compound & symmetry & case & functional & remark & result \\
\hline
wurtzite AlN & - & vacancy-Zn pair (Vac$_\text{N}$–Zn$_\text{Al}$), charge 0, atom: Zn with 3 N at 2.02 Å, part of the defect & HSE06 ΔSCF on r2SCAN geometries & such values missed their lab check, which had only other elements & core-level Zn 2p binding-energy shift (relative to Zn on Al's site at charge -1) 1.02 eV \\
wurtzite ZnO & P63mc & Sn on Zn's site next to interstitial H, charge +1, atom: Zn with 4 O at 1.94 to 2.03 Å, 2.3 Å from the defect & PBEsol ΔSCF on r2SCAN geometries & such values missed their lab check, which had only other elements & core-level Zn 2p binding-energy shift (relative to the perfect crystal) 0.66 eV \\
low-density a-InGaZnO$_{4}$ (ρ = 5.53 g/cm³) & - & nearest metal to an H on metal at an O vacancy holding one H (charge -1; with two electrons trapped on metals) & HSE06 ΔSCF on r2SCAN geometries & not checked against measurements; a learned potential made the glass; without the cell's charged background, about 0.2 eV higher per unit of positive charge; some sites may ionize in a larger cell; most sites include a lasting rearrangement of the glass; most sites are probably less stable than at charge +1 & core-level Zn 2p binding-energy shift (relative to its element's mean in the defect-free film, mean over 5 sites where that is Zn) 0.20 eV; core-level Zn 2p binding-energy shift (relative to its element's mean in the defect-free film, lowest of 5 sites where that is Zn) -0.13 eV; core-level Zn 2p binding-energy shift (relative to its element's mean in the defect-free film, highest of 5 sites where that is Zn) 0.45 eV \\
amorphous In-Ga-Zn-O (In:Ga:Zn = 1:1:2) & - & Zn atom (neighbours O at 1.89, 1.94, 2.03 and 2.22 Å; nearest metal Ga at 3.22 Å; 2.47 Å from the defect) at interstitial H (charge +1; as a hydroxyl; nearest metals In at 2.5 Å, Zn at 2.5 Å, Zn at 2.5 Å, Ga at 2.9 Å and In at 3.2 Å) & HSE06 ΔSCF on r2SCAN geometries & not checked against measurements; a learned potential made the glass; without the cell's charged background, about 0.2 eV higher per unit of positive charge & core-level Zn 2p binding-energy shift (relative to its element's mean in the defect-free film) 0.63 eV \\
amorphous indium zinc oxide with an atomic In:Zn ratio of 1:3 & - & Zn atom (neighbours O at 1.93, 1.95 and 1.97 Å; H at 1.61 Å; nearest metal Zn at 2.60 Å; 1.61 Å from the defect) at interstitial H (charge -1; as H on metal; nearest metals Zn at 1.6 Å, Zn at 1.9 Å, In at 2.7 Å, Zn at 2.9 Å and Zn at 2.9 Å) & r2SCAN ΔSCF & not checked against measurements; a learned potential made the glass; usually not the lowest form at this charge; includes a lasting rearrangement of the glass; without the cell's charged background, about 0.2 eV higher per unit of positive charge & core-level Zn 2p binding-energy shift (relative to its element's mean in the defect-free film) 0.09 eV \\
amorphous In-Ga-Zn-O (In:Ga:Zn = 2:1:2) & - & Zn atom (neighbours O at 1.99, 2.03, 2.06, 2.12 and 2.18 Å; nearest metal Ga at 2.90 Å), pristine, quenched model 1 & LAK ΔSCF on r2SCAN geometries & not checked against measurements; a learned potential made the glass & core-level Zn 2p binding-energy shift (relative to its element's mean in the defect-free film) -0.21 eV \\
bilayer of a-HfO$_{2}$ on top of a-InGa$_{3}$Zn$_{2}$O$_{8}$ & - & Zn atom (bonded to 4 O at 1.93 to 2.21 Å; 0.9 Å into the amorphous HfO2 from the interface) in a stack & r2SCAN ΔSCF on HSE06 geometries & atoms' shifts narrowly missed their lab check; one small model of the interface; includes this model's interface dipole & core-level Zn 2p binding-energy shift (relative to the mean line inside the amorphous InGa3Zn2O8) -0.22 eV \\
amorphous In-Ga-Zn-O (In:Ga:Zn = 3:1:1) & - & Zn atom (neighbours O at 1.91, 1.99 and 2.00 Å; H at 1.62 Å; nearest metal In at 3.01 Å; 1.62 Å from the defect) at an O vacancy holding one H (charge -1; as H on metal; the missing O was bonded to 2 In and 1 Zn; nearest metals Ga at 1.1 Å, Zn at 1.8 Å, Zn at 2.0 Å, In at 3.3 Å and Zn at 3.4 Å) & LAK ΔSCF on r2SCAN geometries & not checked against measurements; a learned potential made the glass; it may ionize in a larger cell; metals trap two of the electrons, and in HSE06 such forms are almost never as stable as charge +1; without the cell's charged background, about 0.2 eV higher per unit of positive charge & core-level Zn 2p binding-energy shift (relative to its element's mean in the defect-free film) -0.08 eV \\
amorphous gallium zinc oxide with an atomic Ga:Zn ratio of 1:1 & - & Zn atom (with a share of the trapped electrons; neighbours O at 1.87, 1.91 and 2.28 Å; nearest metal Ga at 2.51 Å; 1.9 Å from the defect) at an O vacancy holding one H (charge -1; as H on metal; the missing O was bonded to 2 Ga and 2 Zn; nearest metals Ga at 1.5 Å, Ga at 1.6 Å, Zn at 1.9 Å, Zn at 2.4 Å and Zn at 2.9 Å) & HSE06 ΔSCF on r2SCAN geometries & not checked against measurements; a learned potential made the glass; metals trap two of the electrons, and in HSE06 such forms are almost never as stable as charge +1; without the cell's charged background, about 0.2 eV higher per unit of positive charge & core-level Zn 2p binding-energy shift (relative to its element's mean in the defect-free film) -0.23 eV \\
amorphous In-Ga-Zn-O (In:Ga:Zn = 1:3:6) & - & Zn atom (with a share of the trapped electrons; neighbours O at 1.97, 2.04 and 2.07 Å; nearest metal Zn at 2.50 Å; 3.55 Å from the defect) at interstitial H (charge -1; as a hydroxyl; nearest metals Ga at 2.3 Å, Zn at 2.4 Å, Zn at 2.5 Å, Zn at 2.6 Å and Zn at 2.6 Å) & HSE06 ΔSCF on r2SCAN geometries & not checked against measurements; a learned potential made the glass; metals trap two of the electrons, and in HSE06 such forms are almost never as stable as charge +1; includes a lasting rearrangement of the glass; without the cell's charged background, about 0.2 eV higher per unit of positive charge & core-level Zn 2p binding-energy shift (relative to its element's mean in the defect-free film) -0.14 eV \\
amorphous indium zinc oxide with an atomic In:Zn ratio of 1:1 & - & Zn atom (with a share of the trapped electrons; neighbours O at 1.93, 1.95 and 2.02 Å; nearest metal In at 2.64 Å; 2.88 Å from the defect) at interstitial H (charge -1; as a hydroxyl; nearest metals Zn at 2.4 Å, Zn at 2.6 Å, Zn at 2.7 Å, Zn at 2.7 Å and Zn at 2.9 Å) & r2SCAN ΔSCF & not checked against measurements; a learned potential made the glass; it may ionize in a larger cell; metals trap two of the electrons, and in HSE06 such forms are almost never as stable as charge +1; includes a lasting rearrangement of the glass; without the cell's charged background, about 0.2 eV higher per unit of positive charge & core-level Zn 2p binding-energy shift (relative to its element's mean in the defect-free film) -0.38 eV \\
amorphous In-Ga-Zn-O (In:Ga:Zn = 2:3:1) & - & Zn atom (neighbours O at 1.99, 2.00, 2.06, 2.19 and 2.22 Å; nearest metal Zn at 2.76 Å), pristine, quenched model 2 & LAK ΔSCF on r2SCAN geometries & not checked against measurements; a learned potential made the glass & core-level Zn 2p binding-energy shift (relative to its element's mean in the defect-free film) -0.02 eV \\
amorphous In-Ga-Zn-O (In:Ga:Zn = 1:1:4) & - & Zn atom (neighbours O at 1.91, 2.03 and 2.13 Å; H at 1.63 Å; nearest metal Zn at 2.93 Å; 1.63 Å from the defect) at interstitial H (charge -1; as H on metal; nearest metals Zn at 1.6 Å, Zn at 2.0 Å, Zn at 2.5 Å, Zn at 2.7 Å and Zn at 3.1 Å) & HSE06 ΔSCF on r2SCAN geometries & not checked against measurements; a learned potential made the glass; usually not the lowest form at this charge; without the cell's charged background, about 0.2 eV higher per unit of positive charge & core-level Zn 2p binding-energy shift (relative to its element's mean in the defect-free film) 0.02 eV \\
amorphous In-Ga-Zn-O (In:Ga:Zn = 1:2:1) & - & Zn atom (neighbours O at 1.91, 1.95 and 2.00 Å; H at 1.70 Å; nearest metal Ga at 2.85 Å; 1.7 Å from the defect) at an O vacancy holding one H (charge +1; as H on metal; the missing O was bonded to 1 Ga and 3 Zn; nearest metals Zn at 1.7 Å, Zn at 1.9 Å, Zn at 2.1 Å, Ga at 2.7 Å and In at 3.5 Å) & LAK ΔSCF on r2SCAN geometries & not checked against measurements; a learned potential made the glass; without the cell's charged background, about 0.2 eV higher per unit of positive charge & core-level Zn 2p binding-energy shift (relative to its element's mean in the defect-free film) 0.30 eV \\
amorphous In-Ga-Zn-O (In:Ga:Zn = 1:3:2) & - & Zn atom (neighbours O at 1.96, 1.97 and 1.98 Å; H at 1.69 Å; nearest metal Ga at 3.27 Å; 1.69 Å from the defect) at interstitial H (charge -1; as H on metal; nearest metals Zn at 1.7 Å, Zn at 2.1 Å, Ga at 2.5 Å, In at 3.2 Å and Zn at 3.4 Å) & LAK ΔSCF on r2SCAN geometries & not checked against measurements; a learned potential made the glass; usually not the lowest form at this charge; without the cell's charged background, about 0.2 eV higher per unit of positive charge & core-level Zn 2p binding-energy shift (relative to its element's mean in the defect-free film) -0.47 eV \\
amorphous In-Ga-Zn oxide (In:Ga:Zn = 4:2:3) & - & Zn atom (neighbours O at 1.92, 1.98, 2.13 and 2.29 Å; H at 1.69 Å; nearest metal Ga at 2.99 Å; 1.69 Å from the defect) at interstitial H (charge -1; as H on metal; nearest metals Zn at 1.7 Å, In at 2.0 Å, Ga at 2.5 Å, Zn at 3.0 Å and In at 3.1 Å) & LAK ΔSCF on r2SCAN geometries & not checked against measurements; a learned potential made the glass; usually not the lowest form at this charge; includes a lasting rearrangement of the glass; without the cell's charged background, about 0.2 eV higher per unit of positive charge & core-level Zn 2p binding-energy shift (relative to its element's mean in the defect-free film) -0.08 eV \\